* bcc calcium, (100) surface, Ca-terminated, with Ca beneath: r²SCAN Δz of surface Ca (positive away from the slab center) -0.07 Å
* Ca2CoSbO6 in P2_1/c, No. 14, (10-1) surface, terminated by 2 O, with O beneath: r²SCAN+U Δz of surface O (positive away from the slab center) -0.19 Å